Calculations on Zn substituting for Al in ScInAlN3 [Cc] (1 in 6) with revPBE (remark: doubtful) yield a total spin moment per cell of 0.000 μB and a highest spin magnetic moment among all atomic sites of 0.000 μB.
With BLYP, we obtain for Ni(Li) in Hf₂BiLiO₆ [R3] (site fraction 1/4) a total spin moment per cell of 1.001 μB and a highest spin magnetic moment among all atomic sites of 1.021 μB.
Calculations on a vanadium dopant on a tungsten site in WZrLi₂O₆ [R3] (site fraction 1/4) with GGA-PBEsol yield a total spin moment per cell of 1 μB and a highest spin magnetic moment among all atomic sites of 0.188 μB.
With LDA, we obtain for Sr substituting for Rb in RbKCl2 [P4/mmm] (25% Sr) (remark: doubtful) a total spin moment per cell of 0.116 μB and a highest spin magnetic moment among all atomic sites of 0.010 μB.
With GGA-PBE, we obtain for V(Ta)⁰ in ordered LiTa₀.₅Nb₀.₅O₃ [R3] (40 atoms per supercell) a total spin moment per cell of 5 μB and a highest spin magnetic moment among all atomic sites of 1.021 μB.
Calculations on Fᵢ⁰ in Ge₂SbAlTe₅ [P3m1] (36 atoms per supercell) with rev-vdW-DF2 (remark: doubtful: the moment doesn't fit the electron count, so bands are partly filled on this k-mesh) yield a total spin moment per cell of 0.604 μB and a highest spin magnetic moment among all atomic sites of 0.047 μB.
Calculations on V(Ge)⁰ in ordered Ge₀.₅Sn₀.₂₅Si₀.₂₅O₂ [Immm] (36 atoms per supercell) with r²SCAN yield a total spin moment per cell of 3.996 μB and a highest spin magnetic moment among all atomic sites of 0.486 μB.
Calculations on Hᵢ⁰ in RbCs₅Cl₆ [P3̄m1] (36 atoms per supercell) with PBE+D3 yield a total spin moment per cell of 1 μB and a highest spin magnetic moment among all atomic sites of 0.830 μB.
Calculations on Cl(Se) (6-fold site) in TiGd₄O₄Se₄ [C2/m] (25% Cl doping) with r²SCAN (remark: doubtful) yield a total spin moment per cell of 29 μB.
Calculations on a neutral Se vacancy in Mn2SSe [R-3m] (28-atom cell) with PBEsol+U yield a total spin moment per cell of 0.000 μB and a highest spin magnetic moment among all atomic sites of 4.410 μB.
Calculations on O(N) in willemite-II Si₃N₄ [I4̄3d] (6.25% O doping) with GGA-PBE (remark: doubtful) yield a total spin moment per cell of 0.280 μB and a highest spin magnetic moment among all atomic sites of 0.028 μB.
With GGA-PBE, we obtain for In substituting for Pb (4-fold site) in PbHfO3 [Pbam] (1 in 8) (remark: doubtful) a total spin moment per cell of 0.999 μB.